Simulation summary

CdKNbO6W (space group F-43m) by TPSS → ΔHf -2.0 eV/atom
MnZn4S5 (space group P3m1), +1.5% shear strain between [0001] and [1-100] by DFT-PBE → magnetic moment 0.5 μB per atom